{"formula": "gas-phase dissociation ZnEt2(AsH3) → ZnEt(AsH3) + C2H5", "xc": "r2SCAN-D4//ωB97X-D3(BJ)", "remark": "not checked against measurements", "bond dissociation energy (BDE) at 0 K [eV]": 2.56}
{"formula": "wurtzite ZnO with Mg on 50% of the cation sites", "case": "(0001) film at -2% biaxial strain, one quasi-random Zn24Mg24O48 cell, uniform polarization reversal through the layered hexagonal structure", "xc": "r2SCAN+rVV10", "c-axis spontaneous polarization, half the polarization change on switching [μC/cm2]": 89.8, "mean displacement of the anion sublattice relative to the cation sublattice [Å]": 1.313, "effective anion charge averaged over the switching path [e]": -1.96}
{"formula": "hexagonal AlN", "sg": "P63mc", "case": "wurtzite, uniaxial tension along [2-1-13], all other stress components relaxed", "xc": "r²SCAN", "remark": "not checked against measurements", "engineering tensile strain at peak stress [%]": 24.2}
{"formula": "Ti(CH3CH(CH3)OH)N adsorbed on N/Ti-terminated TiN(100)", "xc": "rev-vdW-DF2", "remark": "this method missed its lab check", "formation energy E_f with respect to solid titanium and gaseous CH4, H2O, NH3 and H2 [eV]": 1.92}
{"formula": "cubic Cu", "sg": "Fm-3m", "case": "Au at a substitutional site", "xc": "r²SCAN", "defect relaxation volume (216-site supercell) [Å³]": 7.4, "minimum interatomic distance between the defect atom and Cu [Å]": 2.60, "net atomic charge of the Au defect atom from Bader analysis [e]": -0.59}
{"formula": "Pca2₁ HfO2 with 3.12% Mg on cation sites, compensated by vacancies on 1.56% of O sites", "case": "on a (001) polar-phase template at -2% epitaxial strain, in its own energetically favored orientation, one Hf31MgO63 quasirandom configuration", "xc": "HSE06 on r2SCAN+rVV10 geometries", "remark": "not checked against measurements", "computed bandgap (counting any defect levels) [eV]": 5.41}
{"formula": "a-In2O3", "case": "O atom (neighbours In at 2.13 Å (which has 5 O), In at 2.15 Å (6 O), In at 2.23 Å (6 O), In at 2.35 Å (6 O)), defect-free quenched configuration #1, spectral broadening 1 eV, measured ZnO peak used as the energy calibration standard", "xc": "LAK with a full core hole on r2SCAN geometries", "remark": "not checked against measurements; a learned potential made the glass", "O K-edge absorption cross section at the 1st of 2 peaks [Mb]": 0.95, "O K-edge XAS peak cross-section (peak 2 of 2) [Mb]": 0.87}
{"formula": "HCOOH* + O* → HCOO* + OH* on Mo(110) (6.2 O/nm² precoverage)", "case": "periodic surface cell of 1.12 square nanometres", "xc": "rev-vdW-DF2", "remark": "not checked against measurements; the layer rearranges into a higher form than its reference, and a lower one may exist", "reaction energy for separately adsorbed reactants and products [eV]": -0.35}